Computed values

amorphous indium gallium oxide with an atomic In:Ga ratio of 1:1, O atom (neighbours Ga at 1.89 Å (which has 4 O), Ga at 1.93 Å (4 O), Ga at 1.94 Å (4 O); 2.34 Å from the defect) at an O vacancy (charge 0; the missing O was bonded to 2 In and 2 Ga; nearest metals In at 2.0 Å, Ga at 2.0 Å, Ga at 2.4 Å, In at 2.9 Å and In at 3.4 Å) by r²SCAN (remark: not checked against measurements; a learned potential made the glass; with the core hole its sign may differ) -> initial-state ΔBE(O 1s) vs. the O mean in the defect-free film 1.11 eV, initial-state O 1s core-level shift (CLS) from the same atom's binding energy in the pristine structure 0.95 eV
amorphous oxide with a metal composition of In:Ga:Zn = 2:1:3, O atom (bonded to 1 Ga and 3 Zn; 3.51 Å from the defect) at interstitial H (charge -1; as H on metal; nearest metals Zn at 1.5 Å, Zn at 1.8 Å, Zn at 1.9 Å, Zn at 2.9 Å and Zn at 3.4 Å) by r²SCAN (remark: not checked against measurements; a learned potential made the glass; usually not the lowest form at this charge; includes a lasting rearrangement of the glass; without the cell's charged background, about 0.2 eV higher per unit of positive charge; with the core hole its sign may differ) -> initial-state ΔBE(O 1s) vs. the O mean in the defect-free film 0.12 eV, initial-state O 1s core-level shift (CLS) from the same atom's binding energy in the pristine structure 0.11 eV
amorphous Ga-Zn oxide (Ga:Zn = 1:1), O atom (bonded to 2 Ga and 1 Zn; 3.69 Å from the defect) at an O vacancy (charge +2; the missing O was bonded to 2 Ga and 1 Zn; nearest metals Ga at 2.0 Å, Ga at 2.1 Å, Zn at 2.5 Å, Ga at 3.3 Å and Ga at 3.4 Å) by r²SCAN (remark: not checked against measurements; a learned potential made the glass; without the cell's charged background, about 0.2 eV higher per unit of positive charge; with the core hole its sign may differ) -> initial-state ΔBE(O 1s) vs. the O mean in the defect-free film 0.17 eV, initial-state O 1s core-level shift (CLS) from the same atom's binding energy in the pristine structure 0.13 eV
amorphous indium gallium oxide with an atomic In:Ga ratio of 1:5, O atom (bonded to 1 In and 2 Ga; 3.89 Å from the defect) at an O vacancy holding one H (charge -1; as H on metal; the missing O was bonded to 1 In and 2 Ga; nearest metals In at 1.8 Å, Ga at 2.0 Å, Ga at 2.2 Å, Ga at 3.3 Å and Ga at 3.5 Å) by r²SCAN (remark: not checked against measurements; a learned potential made the glass; metals trap two of the electrons, and in HSE06 such forms are almost never as stable as charge +1; without the cell's charged background, about 0.2 eV higher per unit of positive charge; with the core hole its sign may differ) -> initial-state ΔBE(O 1s) vs. the O mean in the defect-free film 0.13 eV, initial-state O 1s core-level shift (CLS) from the same atom's binding energy in the pristine structure -0.08 eV
amorphous indium zinc oxide with an atomic In:Zn ratio of 1:2, O atom (bonded to 2 In and 2 Zn; to 2 In and 1 Zn without the defect; 3.38 Å from the defect) at an O vacancy (charge +2; the missing O was bonded to 2 In and 2 Zn; nearest metals In at 2.4 Å, In at 2.4 Å, Zn at 2.5 Å, Zn at 2.5 Å and Zn at 2.8 Å) by r²SCAN (remark: not checked against measurements; a learned potential made the glass; includes a lasting rearrangement of the glass; without the cell's charged background, about 0.2 eV higher per unit of positive charge; with the core hole its sign may differ) -> initial-state ΔBE(O 1s) vs. the O mean in the defect-free film 0.19 eV, initial-state O 1s core-level shift (CLS) from the same atom's binding energy in the pristine structure 0.42 eV
amorphous oxide with a metal composition of In:Ga:Zn = 1:4:1, O atom (bonded to 1 In and 2 Ga; 3.83 Å from the defect) at interstitial H (charge -1; as H on metal; nearest metals In at 1.7 Å, Ga at 2.6 Å, In at 2.7 Å, Ga at 2.8 Å and Zn at 2.8 Å) by r²SCAN (remark: not checked against measurements; a learned potential made the glass; usually not the lowest form at this charge; without the cell's charged background, about 0.2 eV higher per unit of positive charge; with the core hole its sign may differ) -> initial-state ΔBE(O 1s) vs. the O mean in the defect-free film 0.16 eV, initial-state O 1s core-level shift (CLS) from the same atom's binding energy in the pristine structure -0.07 eV
amorphous indium gallium oxide with an atomic In:Ga ratio of 2:1, O atom (bonded to 3 In and 1 Ga; to 2 In and 1 Ga without the defect; 3.01 Å from the defect) at interstitial H (charge +1; as a hydroxyl; nearest metals Ga at 2.5 Å, In at 2.7 Å, In at 2.8 Å, Ga at 3.1 Å and In at 3.1 Å) by r²SCAN (remark: not checked against measurements; a learned potential made the glass; includes a lasting rearrangement of the glass; without the cell's charged background, about 0.2 eV higher per unit of positive charge; with the core hole its sign may differ) -> initial-state ΔBE(O 1s) vs. the O mean in the defect-free film 0.20 eV, initial-state O 1s core-level shift (CLS) from the same atom's binding energy in the pristine structure 0.16 eV
amorphous In-Ga oxide (In:Ga = 1:2), O atom (bonded to 1 In and 3 Ga; 2.68 Å from the defect) at interstitial H (charge -1; as a hydroxyl; nearest metals Ga at 2.4 Å, Ga at 2.4 Å, Ga at 2.5 Å, Ga at 2.7 Å and In at 2.9 Å) by r²SCAN (remark: not checked against measurements; a learned potential made the glass; metals trap two of the electrons, and in HSE06 such forms are almost never as stable as charge +1; includes a lasting rearrangement of the glass; without the cell's charged background, about 0.2 eV higher per unit of positive charge; with the core hole its sign may differ) -> initial-state ΔBE(O 1s) vs. the O mean in the defect-free film 0.19 eV, initial-state O 1s core-level shift (CLS) from the same atom's binding energy in the pristine structure 0.25 eV
amorphous Ga-Zn oxide (Ga:Zn = 5:1), O atom (bonded to 3 Ga; 2.46 Å from the defect) at an O vacancy (charge 0; the missing O was bonded to 3 Ga; nearest metals Ga at 1.5 Å, Ga at 1.7 Å, Ga at 2.9 Å, Ga at 3.0 Å and Zn at 3.5 Å) by r²SCAN (remark: not checked against measurements; a learned potential made the glass; with the core hole its sign may differ) -> initial-state ΔBE(O 1s) vs. the O mean in the defect-free film 0.47 eV, initial-state O 1s core-level shift (CLS) from the same atom's binding energy in the pristine structure -0.12 eV
amorphous In-Ga-Zn oxide (In:Ga:Zn = 3:2:1), O atom (bonded to 1 In and 2 Ga; 2.93 Å from the defect) at an O vacancy (charge 0; the missing O was bonded to 1 In and 2 Ga; nearest metals Ga at 1.5 Å, Ga at 1.7 Å, In at 2.7 Å, Ga at 3.3 Å and Zn at 3.6 Å) by r²SCAN (remark: not checked against measurements; a learned potential made the glass; with the core hole its sign may differ) -> initial-state ΔBE(O 1s) vs. the O mean in the defect-free film 0.04 eV, initial-state O 1s core-level shift (CLS) from the same atom's binding energy in the pristine structure -0.22 eV
amorphous oxide with a metal composition of In:Ga:Zn = 1:3:6, O atom (bonded to 1 In and 3 Zn; 2.85 Å from the defect) at an O vacancy with one H 3.7 Å away (charge -1; as H on metal; the missing O was bonded to 1 Ga and 3 Zn; the metals nearest to the vacant site are Ga at 1.3 Å, Ga at 1.7 Å, Zn at 2.3 Å, Zn at 3.3 Å and Zn at 3.4 Å) by r²SCAN (remark: not checked against measurements; a learned potential made the glass; metals trap two of the electrons, and in HSE06 such forms are almost never as stable as charge +1; without the cell's charged background, about 0.2 eV higher per unit of positive charge; with the core hole its sign may differ) -> initial-state ΔBE(O 1s) vs. the O mean in the defect-free film -0.47 eV, initial-state O 1s core-level shift (CLS) from the same atom's binding energy in the pristine structure 0.11 eV
amorphous oxide with a metal composition of In:Ga:Zn = 2:3:1, O atom (bonded to 1 In and 2 Ga; 3.64 Å from the defect) at an O vacancy (charge 0; the missing O was bonded to 1 In and 2 Ga; nearest metals Ga at 1.6 Å, Ga at 1.6 Å, In at 2.3 Å, Ga at 3.5 Å and Ga at 3.8 Å) by r²SCAN (remark: not checked against measurements; a learned potential made the glass; with the core hole its sign may differ) -> initial-state ΔBE(O 1s) vs. the O mean in the defect-free film 0.22 eV, initial-state O 1s core-level shift (CLS) from the same atom's binding energy in the pristine structure 0.08 eV
amorphous In-Ga-Zn oxide (In:Ga:Zn = 1:2:1), O atom (bonded to 3 In and 1 Zn; 3.72 Å from the defect) at an O vacancy holding one H (charge -1; as H on metal; the missing O was bonded to 1 In and 2 Zn; nearest metals Zn at 1.7 Å, Zn at 1.9 Å, In at 2.3 Å, Ga at 3.3 Å and Ga at 3.7 Å) by r²SCAN (remark: not checked against measurements; a learned potential made the glass; metals trap two of the electrons, and in HSE06 such forms are almost never as stable as charge +1; without the cell's charged background, about 0.2 eV higher per unit of positive charge; with the core hole its sign may differ) -> initial-state ΔBE(O 1s) vs. the O mean in the defect-free film 0.40 eV, initial-state O 1s core-level shift (CLS) from the same atom's binding energy in the pristine structure 0.11 eV
amorphous Ga-Zn oxide (Ga:Zn = 1:5), O atom (bonded to 1 Ga and 3 Zn; 3.51 Å from the defect) at interstitial H (charge -1; as a hydroxyl; nearest metals Ga at 2.4 Å, Zn at 2.6 Å, Zn at 2.7 Å, Zn at 2.8 Å and Zn at 2.8 Å) by r²SCAN (remark: not checked against measurements; a learned potential made the glass; metals trap two of the electrons, and in HSE06 such forms are almost never as stable as charge +1; includes a lasting rearrangement of the glass; without the cell's charged background, about 0.2 eV higher per unit of positive charge; with the core hole its sign may differ) -> initial-state ΔBE(O 1s) vs. the O mean in the defect-free film 0.42 eV, initial-state O 1s core-level shift (CLS) from the same atom's binding energy in the pristine structure -0.01 eV
Ga2O3 (amorphous), O atom (bonded to 3 Ga; 2.84 Å from the defect) at interstitial H (charge -1; as H on metal; nearest metals Ga at 1.7 Å, Ga at 1.8 Å, Ga at 2.6 Å, Ga at 2.9 Å and Ga at 3.2 Å) by r²SCAN (remark: not checked against measurements; a learned potential made the glass; usually not the lowest form at this charge; without the cell's charged background, about 0.2 eV higher per unit of positive charge; with the core hole its sign may differ) -> initial-state ΔBE(O 1s) vs. the O mean in the defect-free film -0.20 eV, initial-state O 1s core-level shift (CLS) from the same atom's binding energy in the pristine structure -0.57 eV
amorphous oxide with a metal composition of In:Ga:Zn = 2:1:2, O atom (bonded to 2 In and 2 Zn; 3.66 Å from the defect) at interstitial H (charge -1; as a hydroxyl; nearest metals Zn at 2.4 Å, Zn at 2.5 Å, In at 2.7 Å, In at 2.9 Å and In at 3.0 Å) by r²SCAN (remark: not checked against measurements; a learned potential made the glass; it may ionize in a larger cell; metals trap two of the electrons, and in HSE06 such forms are almost never as stable as charge +1; includes a lasting rearrangement of the glass; without the cell's charged background, about 0.2 eV higher per unit of positive charge; with the core hole its sign may differ) -> initial-state ΔBE(O 1s) vs. the O mean in the defect-free film 0.34 eV, initial-state O 1s core-level shift (CLS) from the same atom's binding energy in the pristine structure 0.00 eV